We ran r2SCAN+rVV10 on monoclinic PdGeO4 (C2/m) and found that its Pd-projected mean phonon frequency is 282 cm⁻¹, its Ge-projected mean phonon frequency is 263 cm⁻¹ and its O-projected mean phonon frequency is 512 cm⁻¹.
When Ba2TeSe5 (Cm) is calculated with r2SCAN+rVV10, the phonon cutoff frequency is 229 cm⁻¹, the ⟨ωph⟩ is 105 cm⁻¹, the Debye temperature from the mean lattice vibrational frequency is 202 K, the largest gap in the phonon spectrum is 38 cm⁻¹, the zero-point vibrational energy is 19.6 meV/atom and the mass-specific isochoric heat capacity at 298 K is 0.244 kJ/(kg K).
When trigonal Zn4MnS5 (P3m1) is calculated with r2SCAN and HSE06, the maximum TSM electromechanical coupling k² is 0.8 %, the max. e31,f (clamped film) is 0.20 C/m2 and the max. energy harvesting FoM is 0.57 GPa.
We ran r2SCAN on LuAsO4 (I41/amd) and found that its mass-specific isochoric heat capacity at 298 K is 0.350 kJ/(kg K).